formula & space group & system & theory & result \\
\hline
MgAu$_2$Ga & P6$_3$/mmc, hexagonal & aluminum substituting for gallium ($\mathrm{Al_{Ga}}$), 1 in 8 & r2SCAN meta-GGA & lattice parameter along the a axis 4.383 Å; c 8.675 Å; mean distance between the dopant and its 6 nearest neighbours 2.617 Å; relative change in mean atomic volume -0.141 % \\
PbSn$_3$S$_4$ & Pm, monoclinic & bromine substituting for sulfur ($\mathrm{Br_{S}}$) (site 3 of 4), 1 in 16 & r2SCAN+rVV10 & lattice parameter along the a axis 6.304 Å; lattice parameter b 3.995 Å; c 8.382 Å; mean distance between the dopant and its 5 nearest neighbours 3.127 Å; relative change in mean atomic volume 1.416 % \\
ZrSe3 & P21/m & Al substituting for Se (site 2 of 3), 1 in 24 & r2SCAN+D3(BJ) & lattice parameter along the a axis 5.288 Å; lattice parameter b 3.759 Å; c 9.363 Å; ⟨d$_{NN}$⟩ at the dopant site 2.353 Å; relative change in mean atomic volume -3.136 % \\
La$_4$Ni$_3$O$_8$ & I4/mmm, tetragonal & silicon substituting for nickel ($\mathrm{Si_{Ni}}$) (site 1 of 2), 1 in 6 & r2SCAN meta-GGA & lattice parameter along the a axis 3.962 Å; c 26.29 Å; mean distance between the dopant and its 4 nearest neighbours 1.832 Å; relative change in mean atomic volume 1.524 % \\
Zn$_8$SeTe$_7$ & P3m1, trigonal & - & r2SCAN meta-GGA & lattice parameter along the a axis 4.277 Å; c 28.13 Å \\
ScZrCoGe2 & C2/m & Ti substituting for Sc, 16.7% Ti & r2SCAN meta-GGA & lattice parameter along the a axis 9.991 Å; lattice parameter b 3.948 Å; c 9.519 Å; mean distance between the dopant and its 12 nearest neighbours 2.874 Å; relative change in mean atomic volume -1.040 % \\
ZrPdSi & P$\bar{6}$2m, hexagonal & - & r2SCAN meta-GGA & lattice parameter along the a axis 6.640 Å; c 3.884 Å; volumetric mass density 7.583 g/cm3; mean nearest-neighbor separation 2.601 Å; shortest nearest-neighbor distance 2.519 Å \\
monoclinic wolframite ScNbO$_4$ & - & vanadium substituting for scandium, 1 in 4 & HSE06 hybrid DFT & lattice parameter along the a axis 4.761 Å; lattice parameter b 5.658 Å; c 5.069 Å; mean distance between the dopant and its 6 nearest neighbours 2.039 Å; relative change in mean atomic volume -1.547 % \\
NiAs-type AlAs & P6$_3$/mmc, hexagonal & silicon substituting for aluminum ($\mathrm{Si_{Al}}$), 1 in 18 & r2SCAN meta-GGA & lattice parameter along the a axis 3.751 Å; c 5.926 Å; mean distance between the dopant and its 6 nearest neighbours 2.602 Å; relative change in mean atomic volume -0.172 % \\
Hf5Fe2Au & I4/mcm & Nb substituting for Hf (14-fold site), 1 in 20 & r2SCAN meta-GGA & lattice parameter along the a axis 7.162 Å; c 11.35 Å; mean distance between the dopant and its 14 nearest neighbours 2.977 Å; relative change in mean atomic volume -0.569 % \\
Rb$_2$KCoH$_6$ & Fm$\bar{3}$m, cubic & - & r2SCAN meta-GGA & lattice parameter along the a axis 8.359 Å \\
HfNb$_2$Cr$_2$N$_5$ & R3m, rhombohedral & iron substituting for chromium ($\mathrm{Fe_{Cr}}$) (site 1 of 2), 1 in 8 & r2SCAN meta-GGA & lattice parameter along the a axis 3.079 Å; c 37.67 Å; mean distance between the dopant and its 6 nearest neighbours 2.197 Å; relative change in mean atomic volume 0.811 % \\
CaMgIn & P4/nmm, tetragonal & tin substituting for magnesium ($\mathrm{Sn_{Mg}}$), 1 in 16 & r2SCAN meta-GGA & lattice parameter along the a axis 4.558 Å; c 8.077 Å; mean distance between the dopant and its 8 nearest neighbours 3.138 Å; relative change in mean atomic volume 0.136 % \\
cubic HfV$_2$O$_7$ & Pa$\bar{3}$, cubic & zirconium substituting for hafnium ($\mathrm{Zr_{Hf}}$), 1 in 4 & r2SCAN meta-GGA & lattice parameter along the a axis 8.883 Å; mean distance between the dopant and its 6 nearest neighbours 2.081 Å; relative change in mean atomic volume 0.343 % \\
arsenopyrite-type IrN$_2$ & - & antimony substituting for iridium ($\mathrm{Sb_{Ir}}$), 1 in 16 & r2SCAN meta-GGA & lattice parameter along the a axis 4.857 Å; lattice parameter b 4.906 Å; c 4.892 Å; mean distance between the dopant and its 6 nearest neighbours 2.120 Å; relative change in mean atomic volume 1.351 % \\
Ca2Ni2Zn & Immm & - & r2SCAN meta-GGA & lattice parameter along the a axis 4.120 Å; lattice parameter b 5.245 Å; c 8.752 Å; volumetric mass density 4.617 g/cm3; mean nearest-neighbor separation 2.666 Å; shortest nearest-neighbor distance 2.463 Å \\
RuPtNi$_2$Al$_4$ & P4/mmm, tetragonal & copper substituting for platinum ($\mathrm{Cu_{Pt}}$), 1 in 4 & r2SCAN meta-GGA & lattice parameter along the a axis 4.156 Å; c 5.850 Å; mean distance between the dopant and its 8 nearest neighbours 2.555 Å; relative change in mean atomic volume -0.602 % \\
metacinnabar (HgS) & - & oxygen substituting for sulfur ($\mathrm{O_{S}}$), 3.7% O & r2SCAN meta-GGA & lattice parameter along the a axis 5.902 Å; mean distance between the dopant and its 4 nearest neighbours 2.306 Å; relative change in mean atomic volume -1.330 % \\
CoCuIn$_2$ & P6/mmm, hexagonal & tin substituting for indium ($\mathrm{Sn_{In}}$) (next to 3 Co, 3 Cu and 3 In), 1 in 18 & r2SCAN meta-GGA & lattice parameter along the a axis 5.250 Å; c 9.029 Å; mean distance between the dopant and its 9 nearest neighbours 2.827 Å; relative change in mean atomic volume 0.093 % \\
Zr$_4$GaSb & P4/mcc, tetragonal & aluminum substituting for gallium ($\mathrm{Al_{Ga}}$), 1 in 4 & r2SCAN meta-GGA & lattice parameter along the a axis 6.777 Å; c 5.651 Å; mean distance between the dopant and its 10 nearest neighbours 2.868 Å; relative change in mean atomic volume 0.339 % \\
PdCo$_2$NiGe$_2$ & P3m1, trigonal & iron substituting for nickel ($\mathrm{Fe_{Ni}}$), 1 in 6 & DFT (PBEsol) & lattice parameter along the a axis 3.999 Å; c 5.217 Å; mean distance between the dopant and its 11 nearest neighbours 2.550 Å; relative change in mean atomic volume 0.029 % \\
Mg$_4$CdZnS$_6$ & P2/m, monoclinic & aluminum substituting for cadmium ($\mathrm{Al_{Cd}}$), 1 in 4 & r2SCAN meta-GGA & lattice parameter along the a axis 6.399 Å; lattice parameter b 3.684 Å; c 9.028 Å; mean distance between the dopant and its 6 nearest neighbours 2.482 Å; relative change in mean atomic volume -0.804 % \\
CdZnSi$_2$P$_4$ & I$\bar{4}$, tetragonal & gold substituting for cadmium ($\mathrm{Au_{Cd}}$), 1 in 5 & r2SCAN meta-GGA & lattice parameter along the a axis 5.526 Å; c 10.43 Å; mean distance between the dopant and its 4 nearest neighbours 2.427 Å; relative change in mean atomic volume -0.774 % \\
Pd$_5$Cu$_7$ & C2/m, monoclinic & platinum substituting for palladium ($\mathrm{Pt_{Pd}}$) (next to 10 Cu and 2 Pd), 6.67% Pt & r2SCAN meta-GGA & lattice parameter along the a axis 11.10 Å; lattice parameter b 3.717 Å; c 8.416 Å; mean distance between the dopant and its 12 nearest neighbours 2.632 Å; relative change in mean atomic volume 0.169 % \\